Within DFT-LDA, GaAl5P4Sb2 (Cm) (remark: doubtful) is found to have a mean electron effective mass of 0.34 m_e.